DFT results

| Compound | Symmetry | System | Functional | Remark | ΔE_sub [eV] |
|---|---|---|---|---|---|
| Ca2Ru3O8 | P1 | N substituting for O (site 7 of 8), 1 in 16 | r2SCAN+rVV10 | doubtful: it includes the strain energy of another functional's geometry | 2.74 |